| Formula | Space group | Case | Theory | Remark | Result |
|---|---|---|---|---|---|
| LiFe₂ZnAs₂(110) | Pmma | 5.8 Å film | PBEsol | doubtful | density of states within about 0.2 eV of the Fermi level 0.942 states/eV per atom |
| MnP-type palladium monosilicide(001) | Pnma | 12.2 Å film | PBEsol | - | mean distance to the nearest neighbour 2.420 Å; distance between the film's outermost nuclei 10.98 Å; shortest distance between two atoms 2.406 Å |
| Ti₂FeCo | P4/mmm | manganese at the cobalt position (MnCo), 12.5% Mn | PBE | - | lattice constant a 4.201 Å; lattice constant c 2.962 Å; mean distance from the doped site to its 8 nearest neighbours 2.552 Å; change in volume per atom -0.246 % |
| Al₄SbPAs₂ | Pm | neutral missing phosphorus atom (VP), 32-atom cell, from the pure elements | PBE | - | formation energy 4.15 eV |
| hexagonal pentatantalum trisilicide | - | neutral carbon in an interstitial position (Cᵢ), 32-atom cell, Ta-rich | PBEsol | - | formation energy -3.05 eV |
| Y₂GaAlN₄(010) | Cm | 3.5 Å film | r2SCAN | - | calculated smallest direct gap 2.059 eV |
| Bi₃SbS₂Te₄ | Cm | two-dimensional structure, 2 layers | rVV10 | doubtful | electron affinity 4.50 eV |
| Y₃InN₄ | R3̄m | cadmium at the yttrium position (CdY) (site 1 of 2), 1 in 12 | r2SCAN | - | substitution energy 5.78 eV |